Formula	Space group	Case	Method	Remark	Result
amorphous HfO$_{2}$ on an amorphous InGaZnO$_{4}$ substrate	-	Hf atom (bonded to 7 O at 2.00 to 2.61 Å; 5.4 Å into the amorphous HfO2 from the interface) in a stack	PBEsol ΔSCF on HSE06 geometries	atoms' shifts narrowly missed their lab check; one small model of the interface; the frozen core made Hf's shifts 21% too large in test molecules	core-level Hf 4f binding-energy shift (relative to the mean line inside the amorphous HfO2) -0.02 eV; initial-state part of the Hf 4f shift (relative to the mean line inside the amorphous HfO2) -0.04 eV; final-state (screening) part of the Hf 4f shift (relative to the mean line inside the amorphous HfO2) 0.02 eV
monoclinic hafnium zirconate	Pc, #7	Si-vacancy pair (SiHf–VO), polar orthorhombic phase, Hf and Zr in alternate (001) planes, charge 0, on the O site with 2 Hf at 2.04 to 2.13 Å and 1 Zr at 2.17 Å, atom: Hf with 6 O at 2.01 to 2.26 Å and 1 Si at 2.92 Å, 2.2 Å from the defect	r2SCAN ΔSCF	such values missed their lab check, which had only other elements; the frozen core may make Hf's shifts 10 to 20% too large	core-level Hf 4f binding-energy shift (relative to the perfect crystal) 0.00 eV; initial-state part of the Hf 4f shift (relative to the perfect crystal) 0.15 eV; final-state (screening) part of the Hf 4f shift (relative to the perfect crystal) -0.15 eV
monoclinic HfO2	P21/c	interstitial Cu, charge -1, atom: Hf with 7 O at 2.09 to 2.31 Å and 1 Cu at 2.54 Å, 2.5 Å from the defect	r2SCAN ΔSCF	such values missed their lab check, which had only other elements; the frozen core may make Hf's shifts 10 to 20% too large	core-level Hf 4f binding-energy shift (relative to the perfect crystal) -1.26 eV; initial-state part of the Hf 4f shift (relative to the perfect crystal) -0.70 eV; final-state (screening) part of the Hf 4f shift (relative to the perfect crystal) -0.56 eV
hafnon (hafnium(IV) silicate)	-	N-vacancy pair (NO–VO), charge -1, atom: Hf with 1 N at 2.11 Å and 6 O at 2.14 to 2.29 Å, 2.1 Å from the defect	PBEsol ΔSCF on r2SCAN geometries	such values missed their lab check, which had only other elements; the frozen core may make Hf's shifts 10 to 20% too large	core-level Hf 4f binding-energy shift (relative to the perfect crystal) -0.90 eV